Li2AcAlS4 (P3_121) was studied in r²SCAN, where its calculated band gap equals 3.0 eV.
Within HSE06, Be4Si11H21 (P-1) is found to have a calculated band gap of 3.0 eV.
Within HSE06, CaGe2(BO3)2 (R-3) is found to have a calculated band gap of 4.7 eV.
Sr6CoAl2Ta3O18 (Immm) was studied in HSE06, where its calculated band gap equals 4.2 eV.
Within PBEsol, Zr4N5 (C2/m) is found to have a calculated band gap of 0.0 eV.
Within HSE06, Li3LaTi2Nb2O12 (Pn-3) is found to have a calculated band gap of 3.7 eV.
BeTeO4 (I-4) was studied in HSE06, where its calculated band gap equals 4.9 eV.
Na14Ho13F53 (P1) was studied in r2SCAN0 (remark: 4f levels left out), where its calculated band gap equals 10.1 eV.